[r2SCAN+U] CaZn7Ni8O16 [R-3m], temperature: 300 (remark: without scattering by spins): largest principal value of the r2SCAN+U BTE lattice thermal conductivity tensor at 300 K = 7.32 W/mK, directionally averaged isotopically pure lattice thermal conductivity κ_lat at 300 K from the Boltzmann transport equation with r²SCAN+U = 7.25 W/mK, κL along a at 300 K (BTE, r2SCAN+U) = 7.11 W/mK, lattice thermal conductivity along the b axis at 300 K (BTE, r2SCAN+U) = 7.11 W/mK, lattice thermal conductivity along the c axis at 300 K (BTE, r2SCAN+U) = 7.32 W/mK